DFT results

HSE06 on r²SCAN geometries run on InGaZnO₄ (amorphous, quench rate = 270 K/ps), O atom (bonded to 1 Ga and 3 Zn; 1.71 Å from the defect) at interstitial H (charge +1; as a hydroxyl; nearest metals Ga at 2.3 Å, Zn at 2.5 Å, Zn at 2.6 Å, Ga at 2.6 Å and Zn at 2.8 Å) (remark: such values missed their lab check; a learned potential made the glass; includes a lasting rearrangement of the glass) finished: nuclear quadrupole coupling constant C_Q of ¹⁷O = -1.66 MHz